Simulation summary

Ni3Cu4Zn (space group C2/m)
functional: DFT (r2SCAN)
rms electron velocity at the Fermi level: 4.73 10⁵ m/s
plasma frequency along the a axis: 4.86 eV
Drude plasma frequency for E ∥ b: 5.55 eV
intraband plasma frequency for c-axis polarisation: 5.27 eV

Nb3S4 (space group P63/m)
functional: DFT (r2SCAN)
rms electron velocity at the Fermi level: 2.04 10⁵ m/s
plasma frequency along the a axis: 0.86 eV
Drude plasma frequency for E ∥ b: 0.86 eV
intraband plasma frequency for c-axis polarisation: 2.73 eV

HfTiC2 (space group R-3m)
functional: DFT (r2SCAN)
rms electron velocity at the Fermi level: 7.12 10⁵ m/s
plasma frequency along the a axis: 3.74 eV
Drude plasma frequency for E ∥ b: 3.74 eV
intraband plasma frequency for c-axis polarisation: 3.89 eV

HfNiAu (space group P-6m2, no. 187)
functional: DFT (r2SCAN)
rms electron velocity at the Fermi level: 4.83 10⁵ m/s
plasma frequency along the a axis: 5.65 eV
Drude plasma frequency for E ∥ b: 5.65 eV
intraband plasma frequency for c-axis polarisation: 4.65 eV

LiCo2S4 (space group Fd-3m, no. 227)
functional: DFT (r2SCAN)
rms electron velocity at the Fermi level: 1.71 10⁵ m/s
plasma frequency along the a axis: 2.02 eV
Drude plasma frequency for E ∥ b: 2.02 eV
intraband plasma frequency for c-axis polarisation: 2.02 eV

CaGaN (space group P4/nmm, no. 129)
functional: DFT (r2SCAN)
rms electron velocity at the Fermi level: 8.81 10⁵ m/s
plasma frequency along the a axis: 4.99 eV
Drude plasma frequency for E ∥ b: 4.99 eV
intraband plasma frequency for c-axis polarisation: 1.94 eV

Pt5InP (space group P4/mmm, no. 123)
functional: DFT (r2SCAN)
rms electron velocity at the Fermi level: 6.37 10⁵ m/s
plasma frequency along the a axis: 3.24 eV
Drude plasma frequency for E ∥ b: 3.24 eV
intraband plasma frequency for c-axis polarisation: 3.90 eV

In3Se2 (space group R-3m, no. 166)
functional: DFT (r2SCAN)
rms electron velocity at the Fermi level: 5.38 10⁵ m/s
plasma frequency along the a axis: 3.06 eV
Drude plasma frequency for E ∥ b: 3.06 eV
intraband plasma frequency for c-axis polarisation: 2.27 eV

Fe3Al2Si4 (space group Cmcm, no. 63)
functional: DFT (r2SCAN)
rms electron velocity at the Fermi level: 5.38 10⁵ m/s
plasma frequency along the a axis: 5.35 eV
Drude plasma frequency for E ∥ b: 1.05 eV
intraband plasma frequency for c-axis polarisation: 1.04 eV

ZrTi2Sb (space group P4_2/mmc, no. 131)
functional: DFT (r2SCAN)
rms electron velocity at the Fermi level: 2.53 10⁵ m/s
plasma frequency along the a axis: 2.63 eV
Drude plasma frequency for E ∥ b: 2.63 eV
intraband plasma frequency for c-axis polarisation: 3.89 eV

KNb4O5F (space group P4/mmm)
functional: DFT (r2SCAN)
rms electron velocity at the Fermi level: 4.34 10⁵ m/s

Zr2TiN (space group P6_3/mmc, no. 194)
functional: DFT (r2SCAN)
rms electron velocity at the Fermi level: 3.04 10⁵ m/s
plasma frequency along the a axis: 3.36 eV
Drude plasma frequency for E ∥ b: 3.36 eV
intraband plasma frequency for c-axis polarisation: 3.07 eV

NbAu (space group P4/nmm, no. 129)
functional: DFT (r2SCAN)
rms electron velocity at the Fermi level: 2.98 10⁵ m/s
plasma frequency along the a axis: 3.46 eV
Drude plasma frequency for E ∥ b: 3.46 eV
intraband plasma frequency for c-axis polarisation: 2.54 eV

CaPd2Si (space group Pnma)
functional: DFT (r2SCAN)
rms electron velocity at the Fermi level: 5.01 10⁵ m/s
plasma frequency along the a axis: 3.34 eV
Drude plasma frequency for E ∥ b: 4.28 eV
intraband plasma frequency for c-axis polarisation: 3.37 eV

Pd4Al (space group I4/m, no. 87)
functional: DFT (r2SCAN)
rms electron velocity at the Fermi level: 5.55 10⁵ m/s
plasma frequency along the a axis: 4.79 eV
Drude plasma frequency for E ∥ b: 4.79 eV
intraband plasma frequency for c-axis polarisation: 4.26 eV

La3Se4 (space group I-43d, no. 220)
functional: DFT (r2SCAN)
rms electron velocity at the Fermi level: 1.96 10⁵ m/s
plasma frequency along the a axis: 2.00 eV
Drude plasma frequency for E ∥ b: 2.00 eV
intraband plasma frequency for c-axis polarisation: 2.00 eV

ScRh2Sn2 (space group P4/nmm, no. 129)
functional: DFT (r2SCAN)
rms electron velocity at the Fermi level: 4.34 10⁵ m/s
plasma frequency along the a axis: 4.09 eV
Drude plasma frequency for E ∥ b: 4.09 eV
intraband plasma frequency for c-axis polarisation: 3.41 eV

C49 TiSi2 (space group Cmcm)
functional: DFT (r2SCAN)
rms electron velocity at the Fermi level: 4.83 10⁵ m/s
plasma frequency along the a axis: 3.58 eV
Drude plasma frequency for E ∥ b: 2.30 eV
intraband plasma frequency for c-axis polarisation: 3.77 eV

OsIr3 (space group Pm-3m, no. 221)
functional: DFT (r2SCAN)
rms electron velocity at the Fermi level: 7.61 10⁵ m/s
plasma frequency along the a axis: 9.44 eV
Drude plasma frequency for E ∥ b: 9.44 eV
intraband plasma frequency for c-axis polarisation: 9.44 eV

skutterudite BaRu4Sb12
functional: DFT (r2SCAN)
rms electron velocity at the Fermi level: 2.73 10⁵ m/s
plasma frequency along the a axis: 1.55 eV
Drude plasma frequency for E ∥ b: 1.55 eV
intraband plasma frequency for c-axis polarisation: 1.55 eV

BaLaNb2O6 (space group Cmmm, no. 65)
functional: DFT (r2SCAN)
rms electron velocity at the Fermi level: 5.03 10⁵ m/s
plasma frequency along the a axis: 3.87 eV
Drude plasma frequency for E ∥ b: 1.26 eV
intraband plasma frequency for c-axis polarisation: 4.95 eV

MgRhP (space group P-62m)
functional: DFT (r2SCAN)
rms electron velocity at the Fermi level: 6.55 10⁵ m/s
plasma frequency along the a axis: 1.61 eV
Drude plasma frequency for E ∥ b: 1.61 eV
intraband plasma frequency for c-axis polarisation: 7.09 eV

tetrapalladium sulfide (space group P-42_1c, no. 114)
functional: DFT (r2SCAN)
rms electron velocity at the Fermi level: 2.87 10⁵ m/s
plasma frequency along the a axis: 2.88 eV
Drude plasma frequency for E ∥ b: 2.88 eV
intraband plasma frequency for c-axis polarisation: 2.07 eV

hexagonal dipalladium silicide
functional: DFT (r2SCAN)
rms electron velocity at the Fermi level: 7.44 10⁵ m/s
plasma frequency along the a axis: 4.19 eV
Drude plasma frequency for E ∥ b: 4.19 eV
intraband plasma frequency for c-axis polarisation: 4.94 eV